r2SCAN predicts that Ag4InF8 (silver indium fluoride) [R-3m, rhombohedral] has a F 2p PDOS per atom integrated over occupied states of 5.6 and an occupied F 2p band centre relative to EF of -4.14 eV.
r2SCAN gives Na3La2US6 (sodium lanthanum uranium sulfide) [C2/m, monoclinic] a S 3p PDOS per atom integrated over occupied states of 4.8 and an occupied S 3p band center relative to the valence band maximum of -3.52 eV.
r2SCAN gives LaAuSi3 (lanthanum gold silicide) [P2/m, monoclinic] a Si 3p PDOS per atom integrated over occupied states of 2.8 and an occupied Si 3p band centre relative to EF of -3.76 eV.
r²SCAN+rVV10 predicts that Ca3YSc3Te8 (calcium yttrium scandium telluride) [R-3m, rhombohedral] has an Y 4d PDOS per atom integrated over occupied states of 2.0, a Sc 3d PDOS per atom integrated over occupied states of 1.8, an occupied Sc 3d band centre relative to EF of -3.04 eV, a Te 5s PDOS per atom integrated over occupied states of 1.8, an occupied Te 5s band centre relative to EF of -12.12 eV and a Te 5p PDOS per atom integrated over occupied states of 4.9.
r2SCAN predicts that Hf2Ge [P-62m] has a Hf 5d PDOS per atom integrated over occupied states of 3.1, an occupied Hf 5d band centre relative to EF of -1.83 eV, a Ge 4s PDOS per atom integrated over occupied states of 1.3, an occupied Ge 4s band centre relative to EF of -9.21 eV, a Ge 4p PDOS per atom integrated over occupied states of 3.1 and an occupied Ge 4p band centre relative to EF of -3.11 eV.
r2SCAN gives Ba2Pt6ZnSi (barium platinum zinc silicide) [R-3m, rhombohedral] a Si 3p PDOS per atom integrated over occupied states of 2.9 and an occupied Si 3p band centre relative to EF of -4.33 eV.
r2SCAN predicts that Er5Tl3 intermetallic [I4/mcm, tetragonal] has an Er 5d PDOS per atom integrated over occupied states of 1.9, an occupied Er 5d band centre relative to EF of -1.70 eV, a Tl 6s PDOS per atom integrated over occupied states of 1.3, an occupied Tl 6s band centre relative to EF of -7.11 eV, a Tl 6p PDOS per atom integrated over occupied states of 2.6 and an occupied Tl 6p band centre relative to EF of -1.80 eV.
r²SCAN+rVV10 predicts that SrCuTaS4 (strontium copper tantalum sulfide) [P2_1/m, monoclinic] has a Cu 3d PDOS per atom integrated over occupied states of 9.7, an occupied Cu 3d band center relative to the valence band maximum of -1.86 eV, a Ta 5d PDOS per atom integrated over occupied states of 3.7, a S 3p PDOS per atom integrated over occupied states of 4.8 and an occupied S 3p band center relative to the valence band maximum of -2.74 eV.
r²SCAN+U predicts that Tl2Cd3PuF12 (thallium cadmium plutonium fluoride) [R-3m, rhombohedral] has a Pu 6d PDOS per atom integrated over occupied states of 1.1, an occupied Pu 6d band center relative to the valence band maximum of -3.73 eV, a Pu 5f PDOS per atom integrated over occupied states of 4.6, an occupied Pu 5f band center relative to the valence band maximum of -1.16 eV, a F 2p PDOS per atom integrated over occupied states of 5.6 and an occupied F 2p band center relative to the valence band maximum of -2.64 eV.
r2SCAN gives BaAgZrF7 (barium silver zirconium fluoride) [Pnma, orthorhombic] a F 2p PDOS per atom integrated over occupied states of 5.6 and an occupied F 2p band center relative to the valence band maximum of -3.96 eV.
r²SCAN+rVV10 gives C20H24Cl4N6Zn2 [P-1] a N 2p PDOS per atom integrated over occupied states of 3.6, an occupied N 2p band center relative to the valence band maximum of -3.40 eV, a H 1s PDOS per atom integrated over occupied states of 0.7, an occupied H 1s band center relative to the valence band maximum of -4.80 eV, a Zn 3d PDOS per atom integrated over occupied states of 10 and an occupied Zn 3d band center relative to the valence band maximum of -4.55 eV.
r2SCAN gives LaRhSbO6 [P312, trigonal] a La 5d PDOS per atom integrated over occupied states of 1.0, an occupied La 5d band center relative to the valence band maximum of -3.80 eV, a La 4f PDOS per atom integrated over occupied states of 0.2, an occupied La 4f band center relative to the valence band maximum of -2.72 eV, a Rh 4d PDOS per atom integrated over occupied states of 6.9 and an occupied Rh 4d band center relative to the valence band maximum of -3.22 eV.
r²SCAN+rVV10 predicts that K3LiTe2 [Ibam] has a K 3p PDOS per atom integrated over occupied states of 6.0, an occupied K 3p band center relative to the valence band maximum of -13.75 eV, a Te 5s PDOS per atom integrated over occupied states of 1.8, an occupied Te 5s band center relative to the valence band maximum of -9.10 eV, a Te 5p PDOS per atom integrated over occupied states of 5.4 and an occupied Te 5p band center relative to the valence band maximum of -0.66 eV.
r²SCAN+rVV10 predicts that C7H6ClNO [P2_1/c, monoclinic] has a N 2p PDOS per atom integrated over occupied states of 3.2, an occupied N 2p band center relative to the valence band maximum of -4.36 eV, a Cl 3p PDOS per atom integrated over occupied states of 5.1 and an occupied Cl 3p band center relative to the valence band maximum of -3.22 eV.
r²SCAN+rVV10 predicts that lithium hydrogen sulfate [P2_1/c, monoclinic] has a H 1s PDOS per atom integrated over occupied states of 0.4, an occupied H 1s band center relative to the valence band maximum of -8.09 eV, a S 3p PDOS per atom integrated over occupied states of 1.3, an occupied S 3p band center relative to the valence band maximum of -6.02 eV, an O 2p PDOS per atom integrated over occupied states of 4.9 and an occupied O 2p band center relative to the valence band maximum of -2.76 eV.
r2SCAN gives Sc3Cu2Ga2 [Immm] a Ga 4p PDOS per atom integrated over occupied states of 2.8 and an occupied Ga 4p band centre relative to EF of -2.23 eV.
r2SCAN predicts that Ag4SF [P-1] has an Ag 4d PDOS per atom integrated over occupied states of 9.8, an occupied Ag 4d band center relative to the valence band maximum of -4.24 eV, a S 3p PDOS per atom integrated over occupied states of 4.9, an occupied S 3p band center relative to the valence band maximum of -3.68 eV, a F 2p PDOS per atom integrated over occupied states of 5.7 and an occupied F 2p band center relative to the valence band maximum of -5.04 eV.
r2SCAN gives Y2B4C [Immm, orthorhombic] an Y 4d PDOS per atom integrated over occupied states of 1.9, an occupied Y 4d band centre relative to EF of -3.36 eV, a B 2p PDOS per atom integrated over occupied states of 2.4, an occupied B 2p band centre relative to EF of -3.95 eV, a C 2p PDOS per atom integrated over occupied states of 3.3 and an occupied C 2p band centre relative to EF of -4.68 eV.
r2SCAN predicts that U3Pt3Sb4 (uranium platinum antimonide) [I-43d, cubic] has a U 6d PDOS per atom integrated over occupied states of 2.8, an occupied U 6d band center relative to the valence band maximum of -2.99 eV, a U 5f PDOS per atom integrated over occupied states of 2.9, an occupied U 5f band center relative to the valence band maximum of -0.73 eV, a Pt 5d PDOS per atom integrated over occupied states of 8.9 and an occupied Pt 5d band center relative to the valence band maximum of -3.83 eV.
r²SCAN+U gives RbLiNpO3 (rubidium lithium neptunium oxide) [Cmcm, orthorhombic] a Rb 4p PDOS per atom integrated over occupied states of 5.9, an occupied Rb 4p band center relative to the valence band maximum of -11.31 eV, a Np 6d PDOS per atom integrated over occupied states of 1.5, an occupied Np 6d band center relative to the valence band maximum of -3.96 eV, a Np 5f PDOS per atom integrated over occupied states of 3.8 and an occupied Np 5f band center relative to the valence band maximum of -1.15 eV.
r2SCAN predicts that BaY2Ga6 intermetallic [P6/mmm, hexagonal] has a Ba 5p PDOS per atom integrated over occupied states of 5.9, an occupied Ba 5p band centre relative to EF of -13.08 eV, an Y 4d PDOS per atom integrated over occupied states of 1.8, an occupied Y 4d band centre relative to EF of -1.81 eV, a Ga 4s PDOS per atom integrated over occupied states of 1.0 and an occupied Ga 4s band centre relative to EF of -6.79 eV.
r2SCAN gives Mg2NbIr [F-43m] a Nb 4d PDOS per atom integrated over occupied states of 4.8, an occupied Nb 4d band center relative to the valence band maximum of -2.09 eV, an Ir 5d PDOS per atom integrated over occupied states of 8.1 and an occupied Ir 5d band center relative to the valence band maximum of -2.91 eV.
r2SCAN predicts that ZrMn3B2 (zirconium manganese boride) [P6/mmm, hexagonal] has a Zr 4d PDOS per atom integrated over occupied states of 3.0, an occupied Zr 4d band centre relative to EF of -2.38 eV, a Mn 3d PDOS per atom integrated over occupied states of 5.8, an occupied Mn 3d band centre relative to EF of -2.36 eV, a B 2p PDOS per atom integrated over occupied states of 2.7 and an occupied B 2p band centre relative to EF of -3.55 eV.
r2SCAN gives Zr2VAg intermetallic [P4/mmm, tetragonal] a Zr 4d PDOS per atom integrated over occupied states of 3.2, an occupied Zr 4d band centre relative to EF of -1.68 eV, a V 3d PDOS per atom integrated over occupied states of 3.8, an occupied V 3d band centre relative to EF of -1.49 eV, an Ag 4d PDOS per atom integrated over occupied states of 9.7 and an occupied Ag 4d band centre relative to EF of -5.40 eV.